Simulation summary

Compound; Space group; Theory; Result
trigonal BaSr₂O₃; P-3m1; r2SCAN; mass-specific heat capacity at room temperature 0.388 J g⁻¹ K⁻¹
trigonal SrZn₂As₂; P-3m1; r2SCAN; "dE_g/dT at room temperature -0.20 meV/K; band gap ZPR -52 meV; ΔE_g at room temperature relative to the static-lattice gap -95 meV; temperature-induced bandgap shift from 0 K to 300 K -43 meV; mean ε_∞ 10.80"